Computed values

interstitial O in amorphous In-Zn oxide (In:Zn = 2:1), at a site where it rests at charge 0 as a peroxide ion, with O bonded to In at 2.11 Å, In at 2.23 Å, and O bonded to Zn at 1.97 Å, In at 2.20 Å
functional: HISS
remark: a learned potential made the glass; not checked against measurements, and a related check on crystals missed; one site in one model; includes a lasting rearrangement of the glass
E_CBM - E(0/-2): 1.12 eV
E(0/-2) - E_VBM: 1.73 eV

In₀.₅Ga₀.₅As(110) (clean surface), surface Ga atom (bonded to 3 As, and to O of the adsorbate; 0.6 Å below the adsorbate-free surface's top heavy atom) beside intact adsorbed iPrOH, coverage 0.69 per nm²
functional: r²SCAN+rVV10
remark: the alloy is an ordered stand-in
Ga-As bond length (min): 2.45 angstrom
length of the longest gallium–arsenic bond: 2.47 angstrom
Ga(surface)-O(adsorbate) bond distance: 2.06 angstrom

[Mg(C₂H₃O₂)(OH)(H₂O)₄] in water, octahedral, singlet, ligand bound by 1 carboxyl O; ligand, in any protonation state: acetate
functional: B3LYP-D4/C-PCM with no outer waters
bond length r(O-H) at the H bearing the most positive charge: 0.970 angstrom
ZPVE: 419.8 kJ mol⁻¹
number of atoms directly bonded to the magnesium atom: 6

a-GaZnO (Ga:Zn = 5:1), O atom (bonded to 1 Ga and 2 Zn at 1.81 to 1.96 Å), defect-free, quenched sample 6
functional: HSE06 on r²SCAN geometries
remark: such values missed their lab check; a learned potential made the glass
¹⁷O NMR quadrupolar coupling parameter C_Q: 5.48 MHz

rutile titanium dioxide, interstitial chlorine atom
functional: DD-RSH-CAM
remark: this charge state isn't settled
shortest Cl–O separation, defect charge +5: 1.47 angstrom
shortest Cl–O separation, defect charge +3: 1.54 angstrom

Mo-doped cubic SrTiO₃ (Pm-3m) with 6.25% of the Ti sites substituted (1.0×10²¹ cm⁻³), periodic array of neutral dopants, at the undoped r2SCAN lattice, site symmetry m-3m, no spin-orbit coupling
functional: r2SCAN
remark: not checked against measurements; another form is close in energy, and other methods may prefer it; its carriers are neither clearly free nor bound; the conduction band edge is ill-defined
doping-induced conduction band edge shift ΔEc for the lowest split level (majority spin): -0.499 eV
spectral weight carried by the lowest component of the split majority-spin conduction band edge: 49 %
energy shift upon doping of the second-lowest majority-spin level of the split conduction band minimum: 0.101 eV
spectral weight of level 2 (second-lowest in energy) of the split conduction band edge, majority spin: 42 %
doping-induced energy shift of the 3rd-lowest sublevel of the split conduction band edge, majority spin: 0.799 eV
spectral weight of the third-lowest level into which the conduction band edge splits, majority spin: 9 %

diamond-cubic germanium, substitutional copper
functional: r2SCAN
remark: the spin is unsure
number of unpaired electrons per defect of charge 0: 1
m_loc(Cu), q = 0, PAW-sphere projection: 0.13 Bohr magnetons

zincblende indium phosphide, indium-on-phosphorus antisite, charge +2, spin 1, about C3v symmetry, nucleus: In with 4 P at 2.54 to 2.57 Å, 6.49 Å from the atom with the most spin, mean of 6 alike
functional: HSE06
remark: the ground state is unsure
site spin magnetisation (Voronoi-cell integration): 0.012 electrons
s-projected spin magnetization within the atom's PAW sphere: 0.002 electrons
integrated p spin density inside the atomic PAW sphere: 0.009 electrons
d-orbital spin population in the atom's PAW sphere: 0.003 electrons

γ-InSe (R3m) with Si on 3.12% of the In sites (5.3×10²⁰ cm⁻³), bulk layered crystal, periodic array of neutral dopants, site beside 3 Se and 1 In (in its layer's upper half, along z), at the undoped r2SCAN+rVV10 lattice, site symmetry 3m, no spin-orbit coupling
functional: HSE06 on r²SCAN+rVV10 geometries
remark: not checked against measurements; another form is close in energy, and other methods may prefer it
ratio of free-electron concentration to dopant concentration: 1

gaseous YCl2(NMe2), name: dichloro(dimethylamido)yttrium
functional: ωB97M-V without VV10//ωB97X-D3(BJ)
remark: not checked against measurements
static isotropic electronic polarizability α_iso: 15.1 Å^3

gas-phase silylation reaction Co(acac)2 + SiH₂Cl₂ ⟶ Co(SiHCl₂)(acac) + H(acac), Hacac: acetylacetone (enol), acac: acetylacetonate
functional: PW6B95-D3(BJ)//ωB97X-D3(BJ)
remark: not checked against measurements
molar reaction enthalpy ΔrH at T = 298 K: 160.9 kJ mol⁻¹

a-InGaZnO (In:Ga:Zn = 10:1:1), In atom (bonded to 5 O; 2.84 Å from the defect) at interstitial H (charge +1; as a hydroxyl; nearest metals In at 2.5 Å, In at 2.6 Å, In at 2.6 Å, In at 2.8 Å and In at 3.1 Å)
functional: r2SCAN
remark: not checked against measurements; a learned potential made the glass; includes a lasting rearrangement of the glass; without the cell's charged background, about 0.2 eV higher per unit of positive charge; with the core hole its sign may differ
In 1s BE shift (initial state only) vs. mean In BE of the defect-free film: 0.28 eV
initial-state In 1s core-level binding energy shift relative to the same atom in the defect-free structure: 0.02 eV

post-reaction complex for the gas-phase ligand metathesis WO₂Cl₂ + Ga(CH₃)₃ → WO₂(CH₃)Cl + Ga(CH₃)₂Cl, singlet
functional: ωB97X-D3(BJ)
Ga–Cl separation for the bond created by the reaction: 2.35 angstrom
gallium-chlorine bond order from Mayer analysis for the bond that the reaction forms: 0.53

sixfold-coordinated site on GaF₃(011̄2), reaction Ga(Me2amd)3* → Ga vacancy + Ga(Me2amd)3(g) (Me2amd = N,N'-dimethylacetamidinate) at a top Ga atom (originally bonded to 6 F), 2.01 nm² cell
functional: r²SCAN+rVV10
remark: not checked against measurements; a state may be metastable
energy required for desorption of the etch product: 4.85 eV

bare Rh(111), Cl atom (bonded to Ta) of intact adsorbed TaCl5, coverage 1.01 per nm²
functional: r²SCAN ΔSCF on r²SCAN+rVV10 geometries
remark: not checked against measurements
initial-state part of the Cl 2p3/2 shift (relative to Cl bonded to Ta in gaseous TaCl5, a mean over 5 such atoms, after adding the adsorbate-free surface's work function): -1.15 eV

zirconium silicate (ZrSiO₄) (I4₁/amd, No. 141), hydrogen–vacancy complex (Hᵢ–v_{Zr}), charge -1, C1 symmetry, local vibrational mode: the highest of 3, mainly a stretch of O-H
functional: RPBE at r²SCAN's lattice
harmonic vibrational frequency: 3441 cm-1